Simulation summary

MgZn7Se8 (space group F-43m), C on Mg's site, an ordered alloy, with the pure elements as reservoirs
functional: r2SCAN with HSE06 band edges
remark: not checked against measurements
formation energy with Fermi level in mid gap: 7.70 eV
most stable charge with Fermi level in mid gap: 1 e

rhombohedral Bi2Te3 (space group R-3m), interstitial Au, with the pure elements as reservoirs
functional: r2SCAN+rVV10 with HSE06 band edges
remark: a lower state may be missing; not checked against measurements
formation energy with Fermi level in mid gap: 0.81 eV
most stable charge with Fermi level in mid gap: 1 e

luzonite Ga₀.₇₅Al₀.₂₅As (space group P4̄3m), lead-on-gallium substitution (PbGa), an ordered alloy, with the pure elements as reservoirs
functional: r2SCAN with HSE06 band edges
remark: not checked against measurements
formation energy with Fermi level in mid gap: 1.70 eV
most stable charge with Fermi level in mid gap: 1 e

MgAl2O4 spinel (space group Fd-3m), vanadium (V, which isn't a vacancy) on Al's site, with the pure elements as reservoirs
functional: rev-vdW-DF2 with HSE06 band edges
remark: not checked against measurements
formation energy with Fermi level in mid gap: 2.61 eV
most stable charge with Fermi level in mid gap: 0.00 e

ScAl7N8 (space group Cm), Bi on Al's site, an ordered alloy, on the 2a site with 4 N neighbours at a mean 1.91 Å, with the pure elements as reservoirs
functional: HSE
remark: not checked against measurements
formation energy with Fermi level in mid gap: 6.84 eV
most stable charge with Fermi level in mid gap: 0.00 e
formation energy with Fermi level at valence band top (charge +2): 2.72 eV
formation energy with Fermi level at valence band top (charge +1): 4.53 eV
formation energy with Fermi level at valence band top (charge 0): 6.84 eV
formation energy with Fermi level at valence band top (charge -1): 11.12 eV

orthorhombic Sb₂Se₃ (space group Pnma), interstitial zinc atom (Znᵢ), with the pure elements as reservoirs
functional: HSE
remark: a lower state may be missing; not checked against measurements
formation energy with Fermi level in mid gap: -0.36 eV
most stable charge with Fermi level in mid gap: 2 e
formation energy with Fermi level at valence band top (charge +2): -1.80 eV
formation energy with Fermi level at valence band top (charge 0): 0.04 eV

α-GeSe, niobium-on-germanium substitution (NbGe), with the pure elements as reservoirs
functional: rev-vdW-DF2 with HSE06 band edges
remark: not checked against measurements
formation energy with Fermi level in mid gap: 0.90 eV
most stable charge with Fermi level in mid gap: 1 e

ZrSiO4 (space group I41/amd), Ir on Si's site, with the pure elements as reservoirs
functional: HSE
remark: a hybrid suits this metal reservoir poorly; not checked against measurements
formation energy with Fermi level in mid gap: 9.94 eV
most stable charge with Fermi level in mid gap: 0.00 e
formation energy with Fermi level at valence band top (charge +3): 6.15 eV
formation energy with Fermi level at valence band top (charge +2): 6.46 eV
formation energy with Fermi level at valence band top (charge +1): 7.75 eV
formation energy with Fermi level at valence band top (charge 0): 9.94 eV

ceria (CeO2) (space group Fm-3m), Zr on Ce's site, with the pure elements as reservoirs
functional: HSE
remark: a hybrid suits this metal reservoir poorly; not checked against measurements
formation energy with Fermi level in mid gap: 1.12 eV
most stable charge with Fermi level in mid gap: 0.00 e
formation energy with Fermi level at valence band top (charge +3): -2.71 eV
formation energy with Fermi level at valence band top (charge +2): -1.81 eV
formation energy with Fermi level at valence band top (charge 0): 1.12 eV

ordered AlSb₀.₁₂₅As₀.₈₇₅ (space group F4̄3m), zinc-on-aluminum substitution (ZnAl), an ordered alloy, on the 16e site with 3 As + 1 Sb neighbours at a mean 2.49 Å, with the pure elements as reservoirs
functional: r2SCAN with HSE06 band edges
remark: not checked against measurements
formation energy with Fermi level in mid gap: 0.89 eV
most stable charge with Fermi level in mid gap: -1 e

Ge4Se3S (space group P-1), interstitial Zn, an ordered alloy, with the pure elements as reservoirs
functional: rev-vdW-DF2 with HSE06 band edges
remark: a lower state may be missing; not checked against measurements
formation energy with Fermi level in mid gap: 0.96 eV
most stable charge with Fermi level in mid gap: 2 e

ordered Ga₀.₅Al₀.₅Sb (space group P4̄m2), tungsten-on-aluminum substitution (WAl), an ordered alloy, with the pure elements as reservoirs
functional: r2SCAN+rVV10 with HSE06 band edges
remark: not checked against measurements
formation energy with Fermi level in mid gap: 4.00 eV
most stable charge with Fermi level in mid gap: 1 e

cubic Sc₂O₃, manganese-on-scandium substitution (MnSc), on the 8a site with 6 O neighbours at a mean 2.12 Å, with the pure elements as reservoirs
functional: r2SCAN with HSE06 band edges
remark: not checked against measurements
formation energy with Fermi level in mid gap: 4.69 eV
most stable charge with Fermi level in mid gap: 0.00 e

ordered Ga₀.₈₇₅Al₀.₁₂₅As (space group F4̄3m), interstitial nitrogen atom (Nᵢ), an ordered alloy, with the pure elements as reservoirs
functional: HSE
remark: a lower state may be missing; not checked against measurements
formation energy with Fermi level in mid gap: 2.27 eV
most stable charge with Fermi level in mid gap: 0.00 e
formation energy with Fermi level at valence band top (charge 0): 2.27 eV
formation energy with Fermi level at valence band top (charge -1): 3.34 eV

cristobalite-like GeSe₂ (space group I4̄2d), iridium-on-germanium substitution (IrGe), with the pure elements as reservoirs
functional: HSE
remark: a hybrid suits this metal reservoir poorly; not checked against measurements
formation energy with Fermi level in mid gap: 1.80 eV
most stable charge with Fermi level in mid gap: -1 e
formation energy with Fermi level at valence band top (charge +1): 1.23 eV
formation energy with Fermi level at valence band top (charge 0): 1.84 eV
formation energy with Fermi level at valence band top (charge -1): 3.03 eV
formation energy with Fermi level at valence band top (charge -3): 6.97 eV

BiSbTe₃ (space group P2/m), carbon-on-antimony substitution (CSb), an ordered alloy, with the pure elements as reservoirs
functional: rev-vdW-DF2 with HSE06 band edges
remark: an unsure finite-size correction; not checked against measurements
formation energy with Fermi level in mid gap: 4.33 eV
most stable charge with Fermi level in mid gap: 0.00 e